Simulation summary

Crystal	Space group	Case	Functional	Remark	Result
Nb3Sb	P42/mmc	Ti substituting for Nb (site 2 of 2), under -1.6% of biaxial strain in the (001) plane, 8.33% Ti	DFT-PBEsol	doubtful	density of states within about 0.4 eV of the Fermi level 0.679 states/eV per atom
Hf3CN2	P2/m	O substituting for N (site 1 of 3), 12.5% O	optB88-vdW	-	density of states within about 0.4 eV of the Fermi level 0.268 states/eV per atom
PrYAl4	F-43m	Ge substituting for Al, 25% Ge	DFT-PBE	-	density of states within about 0.4 eV of the Fermi level 1.255 states/eV per atom; spin polarisation near the Fermi level 63.28 %; net spin moment of the cell 2.303 μB; largest spin moment on one atom 2.012 μB
CaPd2P2	No. 139	neutral V_Pd, periodic cell with 25 atoms	DFT (LDA)	-	density of states within about 0.4 eV of the Fermi level 0.374 states/eV per atom